Formula; Case; Method; Remark; Segregation energy from its most stable site in bulk Cu (negative if bound) [eV]
interstitial F at the asymmetric 52.2° grain boundary (3 -4 0)/(2 -11 10) (Σ75) in fcc Cu; site ranked 21 of 62 from the most stable by a learned potential, 1.04 solute atoms per nm²; RPBE; "not checked against measurements; the solute changed the boundary's structure; may depend on the cell's size"; -0.55